First-principles data

low-density non-crystalline InGaZnO4 (mass density 4.75 g/cm³), O atom (neighbours Ga at 1.77 Å (which has 4 O), Ga at 1.79 Å (4 O); 2.46 Å from the defect) at an O vacancy (charge 0; the missing O was bonded to 1 In, 2 Ga and 1 Zn; nearest metals Ga at 1.6 Å, In at 2.1 Å, Ga at 2.2 Å, Zn at 2.5 Å and Ga at 2.9 Å) / r2SCAN meta-GGA (remark: not checked against measurements; a learned potential made the glass; with the core hole its sign may differ) / O 1s binding energy shift in the initial-state approximation, relative to the O mean in the pristine film: -1.08 eV / change in the atom's initial-state O 1s binding energy on introducing the defect: -0.41 eV